Hf3O [P6322, No. 182]
functional: HISS
density of electronic states g(E) within roughly 0.2 eV on either side of the Fermi level: 0.359 states/eV per atom

Sc2Pt2Ga3Al (010) surface [Cm, No. 8], 6.3 Å slab
functional: HSE06
density of electronic states g(E) within roughly 0.2 eV on either side of the Fermi level: 0.502 states/eV per atom

YCuZn [P-62m], (10-10) surface, 12.2 Å film
functional: r2SCAN+SOC
remark: doubtful
density of electronic states g(E) within roughly 0.2 eV on either side of the Fermi level: 0.869 states/eV per atom

fluorite-type PtSn2 (311) surface, 5.8 Å slab
functional: PBEsol
density of electronic states g(E) within roughly 0.2 eV on either side of the Fermi level: 0.460 states/eV per atom

YZrN2 [R-3m], (10-10) surface, 9.5 Å film
functional: HSE06
density of electronic states g(E) within roughly 0.2 eV on either side of the Fermi level: 0.250 states/eV per atom

Co4Pt5Zn [P4/mmm, No. 123]
functional: r2SCAN
density of electronic states g(E) within roughly 0.2 eV on either side of the Fermi level: 0.659 states/eV per atom
spin polarization near the Fermi level: -57.85 %
max. atomic spin moment ms: 2.196 Bohr magnetons

WMo2Co2 (110) surface [I4mm, No. 107], 4.4 Å slab
functional: HSE06
density of electronic states g(E) within roughly 0.2 eV on either side of the Fermi level: 0.529 states/eV per atom
spin polarization near the Fermi level: -21.51 %
max. atomic spin moment ms: 1.818 Bohr magnetons

Fe2Pt4Pd3 (100) surface [C2/m, No. 12], 8.2 Å slab
functional: EV93
density of electronic states g(E) within roughly 0.2 eV on either side of the Fermi level: 0.810 states/eV per atom
spin polarization near the Fermi level: -24.47 %
max. atomic spin moment ms: 3.341 Bohr magnetons

Mn2VS4 (001) surface [C2/m, No. 12], 15.6 Å slab
functional: HSE06
density of electronic states g(E) within roughly 0.2 eV on either side of the Fermi level: 0.237 states/eV per atom
spin polarization near the Fermi level: 95.95 %
max. atomic spin moment ms: 3.861 Bohr magnetons

AgCu2 [I4/mmm, No. 139]
functional: mBEEF
density of electronic states g(E) within roughly 0.2 eV on either side of the Fermi level: 0.275 states/eV per atom
avg. Fermi velocity vF: 10.79 10⁵ m/s

VWAl [P3m1], (11-20) surface, 6.5 Å film
functional: MS0
density of electronic states g(E) within roughly 0.2 eV on either side of the Fermi level: 0.877 states/eV per atom

WMo [Cmme, No. 67]
functional: optB88-vdW
density of electronic states g(E) within roughly 0.2 eV on either side of the Fermi level: 0.570 states/eV per atom
avg. Fermi velocity vF: 7.056 10⁵ m/s

Ti6Ni2N (100) surface [C2/m, No. 12], 15.1 Å slab
functional: r2SCAN
density of electronic states g(E) within roughly 0.2 eV on either side of the Fermi level: 1.029 states/eV per atom

rock salt UAs
functional: MVS
density of electronic states g(E) within roughly 0.2 eV on either side of the Fermi level: 1.048 states/eV per atom
avg. Fermi velocity vF: 1.971 10⁵ m/s
spin polarization near the Fermi level: 78.54 %
max. atomic spin moment ms: 2.624 Bohr magnetons
experiment: ordered moment 2.2 μB (for U)

LuAuSi (11-20) surface [P-6m2, No. 187], 4.3 Å slab
functional: r2SCAN+SOC
remark: doubtful
density of electronic states g(E) within roughly 0.2 eV on either side of the Fermi level: 0.768 states/eV per atom

Ti8Ir2Ga [C2/m], (110) surface, 4.1 Å film
functional: LDA
density of electronic states g(E) within roughly 0.2 eV on either side of the Fermi level: 1.318 states/eV per atom

Sc2InSe [P63/mmc, No. 194]
functional: BEEF-vdW
density of electronic states g(E) within roughly 0.2 eV on either side of the Fermi level: 0.632 states/eV per atom

TaMoS3Se [Cm, No. 8], nanosheet, N = 2 layers
functional: HSE06+D3(BJ)
density of electronic states g(E) within roughly 0.2 eV on either side of the Fermi level: 0.326 states/eV per atom

MgLaCuGa2 [I-4m2], (100) surface, 4.3 Å film
functional: WC
density of electronic states g(E) within roughly 0.2 eV on either side of the Fermi level: 0.873 states/eV per atom

NbRh5, (100)-cut slab, ca. 8 Å thick
functional: HSE06
density of electronic states g(E) within roughly 0.2 eV on either side of the Fermi level: 0.876 states/eV per atom

Sc5Sb4S (110) surface [I4/mmm, No. 139], 8.6 Å slab
functional: r2SCAN
density of electronic states g(E) within roughly 0.2 eV on either side of the Fermi level: 0.306 states/eV per atom

Sc2RhPd (110) surface [P4/mmm, No. 123], 9.0 Å slab
functional: vdW-DF-cx
density of electronic states g(E) within roughly 0.2 eV on either side of the Fermi level: 0.685 states/eV per atom

FeRh2Ge (100) surface [I4/mmm, No. 139], 5.9 Å slab
functional: r2SCAN
density of electronic states g(E) within roughly 0.2 eV on either side of the Fermi level: 0.628 states/eV per atom
spin polarization near the Fermi level: -41.25 %
max. atomic spin moment ms: 3.486 Bohr magnetons

Rh4NiZn [C2/m, No. 12]
functional: vdW-DF3-opt2
density of electronic states g(E) within roughly 0.2 eV on either side of the Fermi level: 1.492 states/eV per atom

Ti2TaGe6 [C222, No. 21]
functional: r2SCAN+SOC
density of electronic states g(E) within roughly 0.2 eV on either side of the Fermi level: 0.314 states/eV per atom

Y4HfN5 (110) surface [I4/m, No. 87], 16.0 Å slab
functional: HSE06
density of electronic states g(E) within roughly 0.2 eV on either side of the Fermi level: 0.213 states/eV per atom

CaPtGeSi2 (100) surface [I4mm, No. 107], 6.4 Å slab
functional: HSE06
remark: doubtful
density of electronic states g(E) within roughly 0.2 eV on either side of the Fermi level: 0.386 states/eV per atom

Cu2STe [P4mm]
functional: rev-vdW-DF2
density of electronic states g(E) within roughly 0.2 eV on either side of the Fermi level: 0.646 states/eV per atom
avg. Fermi velocity vF: 4.274 10⁵ m/s

ScPtGe (001) surface [Pnma, No. 62], 7.4 Å slab
functional: HSE03
density of electronic states g(E) within roughly 0.2 eV on either side of the Fermi level: 0.399 states/eV per atom

RhCu5 (101) surface [P4/mmm, No. 123], 10.0 Å slab
functional: r2SCAN+SOC
density of electronic states g(E) within roughly 0.2 eV on either side of the Fermi level: 0.586 states/eV per atom

MgYAl4 (100) surface [Immm, No. 71], 4.5 Å slab
functional: r2SCAN+rVV10
density of electronic states g(E) within roughly 0.2 eV on either side of the Fermi level: 0.589 states/eV per atom

Ag2Cu7 (110) surface [Immm, No. 71], 6.3 Å slab
functional: r2SCAN
remark: doubtful
density of electronic states g(E) within roughly 0.2 eV on either side of the Fermi level: 0.300 states/eV per atom